Calculated properties

| compound | symmetry | system | method | remark | result |
|---|---|---|---|---|---|
| SiC | P6$_3$mc, No. 186 | carbon recoil atom, 4H phase, one MD run in a 192-atom cell at 0 K, primary knock-on atom at one of the nonequivalent lattice sites with 4 silicon neighbours, launched with 97.2 eV roughly 3° from [000$\bar{1}$] and 3° from head-on with a bonded atom, its line of flight missing the silicon atom 1.9 Å ahead by 0.1 Å | HSE06 on r²SCAN geometries | not checked against measurements | potential energy over the perfect crystal's (at the trajectory's highest frame) 71.78 eV |
| Zr segregated to the coincidence interface between Cu(111) and Ti(0001) | - | 0.66 nm² of interface per solute atom, supercell with 4:3 surface cells, rotation angle 30°, in-plane strains in Ti of -0.6% and -0.6% | r2SCAN | this method missed its lab check; an idealized interface, with no sites tried inside the Ti; the conductor would break within itself first | Rice-Wang change in the work of separation per solute atom (negative if embrittling) (solute on the Cu fracture surface) -0.25 eV; change in the work of separation per area (solute on the Cu fracture surface) -0.06 J/m² |
| bixbyite Y$_2$O$_3$ | - | Si$_\text{Y}$–Zr$_\text{Y}$ pair, charge state -2, C1 symmetry | PBEsol at r²SCAN's lattice | - | mean distance from Si to 2 O neighbours (for the defect's Si) 1.805 Å |
| amorphous In-Zn mixed oxide with a molar In-to-Zn ratio of 1:1 | - | O atom (neighbours Zn at 1.84 Å (which has 4 O), Zn at 1.86 Å (4 O), In at 2.05 Å (5 O); 3.91 Å from the defect) at interstitial H (charge -1; as H on metal; nearest metals Zn at 1.6 Å, In at 2.0 Å, Zn at 2.4 Å, Zn at 2.7 Å and Zn at 3.1 Å) | r²SCAN ΔSCF | not checked against measurements; a learned potential made the glass; usually not the lowest form at this charge; includes a lasting rearrangement of the glass; without the cell's charged background, about 0.2 eV higher per unit of positive charge | core-level O 1s binding-energy shift (relative to its element's mean in the defect-free film) -0.41 eV |
| HCOO adsorbed on the Rh(111) surface with 1.9 preadsorbed acetylacetonate ligands per nm² | - | 1.57 nm² cell, acac: acetylacetonate | r²SCAN+rVV10//rev-vdW-DF2 | the same calculation in rev-vdW-DF2 missed its lab check on clean surfaces; the slab's lower magnetic state isn't used; the clean surface's cell may differ in width | change in adsorption energy from the clean surface (positive if weaker) -0.11 eV |
| HfO$_2$ on InGaZn$_4$O$_7$ (both amorphous) | - | O atom (bonded to 1 H at 0.96 Å, 2 Zn at 2.10 to 2.14 Å and 1 In at 2.28 Å; bonded to the added H; 2.5 Å into the amorphous InGaZn4O7 from the interface) at an O vacancy with added 2 H (charge +4; 1.0 Å into the amorphous InGaZn4O7 from the interface) in a stack | HSE06 ΔSCF | atoms' shifts narrowly missed their lab check; one small model of the interface; includes a wider rearrangement of the stack; the passivant doesn't stay bonded at the defect | core-level O 1s binding-energy shift (relative to the mean line inside the amorphous InGaZn4O7 without the defect) 2.18 eV |
| clean Ir(111) surface | - | Cl atom (bonded to W) of intact adsorbed WCl5, surface coverage 0.98 nm⁻² | RPBE ΔSCF on r²SCAN+rVV10 geometries | not checked against measurements; a charge-transfer final state, so the main line may lie higher | core-level Cl 2p3/2 binding-energy shift (relative to Cl bonded to H in gaseous HCl, after adding the adsorbate-free surface's work function) -4.28 eV |
| otherwise H-terminated diamond(111) | - | reaction CH3* + H* → CH4(g) (recombinative desorption) at two neighbouring top atoms (C-CH3 and C-H), simulation box cross-sectional area: 0.88 nm2 | RPBE//r²SCAN+rVV10 | not checked against measurements | reaction energy (to the separated products) 2.44 eV |